Computed values

formula, symmetry, theory, result
bixbyite-type Fe2O3, -, r²SCAN+U, average Fe Bader charge 1.92 e; average O Bader charge -1.28 e
Ba2CuIO6, "I4/mmm, #139", r²SCAN, plasma frequency 1.51 eV; RMS Fermi velocity 3.06 ×10⁵ m/s; ρ0λ product 81.0 ×10⁻¹⁶ Ω m²; smallest intraband plasma frequency 1.46 eV; max. plasma freq. 1.59 eV; electrical resistivity times electron mean free path (ρ·λ) for transport along the best axis 65.1 ×10⁻¹⁶ Ω m²
MgCd3(SeO3)4, "P-1, #2", r²SCAN, electron m* at 15° relative to [10−1] 1.1 m_e; electron m* at 11° relative to [101] 2.0 m_e; electron effective mass at 15° from the normal to the ac plane 4.3 m_e
Cs2MoCl6, "Fm-3m, #225", r²SCAN+U+rVV10, saturation magnetization 0.088 T